Formula & Space group & System & Theory & ΔEf [eV] \\
\hline
WGeSi & Cm & neutral W vacancy (next to 8 Ge and 2 Si), 36-atom cell, from the pure elements & r2SCAN & 1.79 \\
Mg3Zn5O8 & No. 156 & neutral missing magnesium atom (site 2 of 3), 48-atom host supercell, chemical potentials taken from the elemental phases & SevenNet-0 (machine-learned potential) & 7.87 \\
Mg6O5S & No. 10 & neutral missing oxygen atom (site 2 of 3), 24-atom host supercell, chemical potentials taken from the elemental phases & MACE-MPA-0 (machine-learned potential) & 6.82 \\
Hf2ZrNbN4 & No. 65 & neutral interstitial carbon atom, 32-atom host supercell, chemical potentials taken from the elemental phases & r2SCAN & 6.55 \\
Ge5SiN8 & No. 6 & neutral interstitial copper atom, 28-atom host supercell, chemical potentials taken from the elemental phases & SevenNet-l3i5 (machine-learned potential) & 2.07 \\
NbTi3Si4 & No. 47 & neutral missing niobium atom, 32-atom host supercell, chemical potentials taken from the elemental phases & PET-OMAD-S (machine-learned potential) & 1.43 \\
Mg2Ga3AlO8 & Cm & neutral O vacancy (site 6 of 6), 28-atom cell, from the pure elements & PBE & 4.49 \\
ZrTiGe2O8 & Immm & neutral Zr vacancy, 48-atom cell, from the pure elements & MACE-MPA-0 (machine-learned potential) & 14.28 \\